Computed values

[DFT-r2SCAN] BaCu4TiO(PO4)4 [P4212, No. 90]: distance to the next valence band of its spin = 0.01 eV